Calculated properties

When BN (cubic, F-43m) is measured, the electron affinity is -0.3 eV.
Task: estimate the TPSS result for an atomically thin sheet of r-BN (R3m, No. 160) (3-layer) (remark: doubtful).
Answer: electron affinity (EA) 1.20 eV

Task: estimate the PBE result for the (112̄0) surface of Cl₂INa₃ (P3̄m1, No. 164) (8.5-Å-thick slab).
Answer: electron affinity (EA) 2.28 eV

Task: estimate the PBE result for the (11-20) surface of InGaP2 (P3m1) (6.1 Å film).
Answer: electron affinity (EA) 4.39 eV

Task: estimate the PBE+D3(BJ) result for an atomically thin sheet of BiInSe₃ (C2/m, No. 12) (1-layer).
Answer: electron affinity (EA) 5.06 eV

Q: What does HSE06@PBE give for the (100) surface of Al₆AsP₃Sb₂ (C2, No. 5) (18.4-Å-thick slab)?
A: The electron affinity (EA) is 4.20 eV.

Task: estimate the HSE06@PBE result for the (110) surface of Ge₂SiSn (I4̄2d, No. 122) (4.2 Å thick hydrogen-passivated film).
Answer: electron affinity (EA) 2.72 eV

Q: What does HSE06@PBE give for a sheet of SnSSe (P3m1) (3 layers) (remark: doubtful)?
A: The electron affinity (EA) is 5.02 eV.

Task: estimate the PBE result for the (010) surface of AlO₄Ta (Pbcn, No. 60) (11.3-Å-thick slab).
Answer: electron affinity (EA) 3.63 eV